According to DFT-LDA, a neutral Bi monovacancy (site 1 of 2) in Bi<sub>4</sub>GeTe<sub>7</sub> (P-3m1, No. 164) (supercell of 36 atoms) (remark: doubtful) has a total magnetic moment per cell of 0.001 μ_B and a maximum spin magnetic moment on a single atom of 0.000 μ_B. At the DFT (r2SCAN) level, a 2D sheet of Cl<sub>8</sub>Ta<sub>3</sub> shows a work function of 4.2 eV. At the MACE-MPA-0+D3(BJ) (machine-learned potential) level, a Bi<sub>2</sub>OSr<sub>4</sub>(100) slab (I4/mmm, No. 139) (10.1 Å slab) shows a surface energy per unit area of 0.8 J/m². At the DFT-LDA level, substitutional In on the Al site in Al<sub>4</sub>CuGaO<sub>8</sub> (F-43m, No. 216) (1/8 substitution) shows a near-Fermi-level density of states (DOS, window half-width ≈ 0.4 eV) of 0.054 states/eV per atom. According to DFT (r2SCAN), MoN (P63/mmc) (under -0.8% of biaxial strain in the (0001) plane) has a near-Fermi-level density of states (DOS, window half-width ≈ 0.4 eV) of 0.378 states/eV per atom. According to DFT (PBEsol), Zr substituting for Nb in NbMo3N4 (P-6m2) (1 in 4) has a near-Fermi-level density of states (DOS, window half-width ≈ 0.4 eV) of 0.343 states/eV per atom. Experimentally, Fe0.6Ni0.4 (alloy, Fm-3m) has an ordered moment of 2.44 μB (polycrystal, for Fe, 298 K, disordered, neutron scattering). At the DFT-LDA level, Fe<sub>3</sub>Ni<sub>2</sub> (C2/m, No. 12) shows a near-Fermi-level density of states (DOS, window half-width ≈ 0.2 eV) of 1.002 states/eV per atom, a spin polarisation near the Fermi level of -62.62 % and a maximum spin magnetic moment on a single atom of 2.645 μ_B. According to DFT-LDA, Si2GeC (P-4m2) (remark: doubtful: the cell and its end members may not have kept one structure) has a mixing enthalpy with respect to F-43m SiGe and F-43m SiC of 418.2 meV/atom. According to DFT (PBE), GaInPSb (R3m, No. 160) (remark: doubtful: the cell and its end members may not have kept one structure) has a mixing enthalpy with respect to R3m InGaP<sub>2</sub> and R3m InGaSb<sub>2</sub> of 6.148 meV/atom. At the DFT-LDA level, the (010) surface of AgAlSSe (Cc) (12.2 Å film) shows a conduction band minimum below the vacuum level of 4.4 eV. At the optB88-vdW level, a neutral O monovacancy (next to 1 Se and 2 V) in O<sub>4</sub>SeV (P2<sub>1</sub>/c, No. 14) (supercell of 48 atoms) shows a computed widest gap in the density of states around E<sub>F</sub> of 0.326 eV and a computed energy gap between occupied and unoccupied states of 0.326 eV. At the DFT (PBE) level, C40 Si<sub>2</sub>Ta shows a near-Fermi-level density of states (DOS, window half-width ≈ 0.2 eV) of 0.331 states/eV per atom.